Computed values

With LAK on r2SCAN geometries, we obtain for an O atom (bonded to 3 Ga and 1 Zn at 1.85 to 2.18 Å) in a-InGaZnO<sub>4</sub> model prepared by cooling at 3 K/ps (sample 8, generated by quenching, no defect introduced) (remark: such values missed their lab check; a learned potential made the glass) a nuclear quadrupole coupling constant C_Q of ¹⁷O of -2.29 MHz.

Calculations on an inhibitor layer of (diethylamino)trimethylsilane (bound by SiMe3(NEt2) + H* → SiC3H9* + C4H11N) on amorphous SiO<sub>2</sub> with 4.1 OH per 100 Å² of surface (1.45 nm² supercell) with optB88-vdW//r2SCAN+rVV10 (remark: r2SCAN+rVV10 missed its lab check on layers' densities and losses; one patch of a glass that a learned potential made; the slab has a lower form) yield a differential adsorption reaction energy per molecule, 0 → 0.7 molecules/nm² (negative = exothermic) of -1.14 eV, a differential adsorption reaction energy per molecule, 0.7 → 1.4 molecules/nm² (negative = exothermic) of -1.20 eV, a differential adsorption reaction energy per molecule, 1.4 → 2.1 molecules/nm² (negative = exothermic) of -0.90 eV, a differential adsorption reaction energy per molecule, 2.1 → 2.8 molecules/nm² (negative = exothermic) of -0.81 eV and a differential adsorption reaction energy per molecule, 2.8 → 3.4 molecules/nm² (negative = exothermic) of -0.54 eV.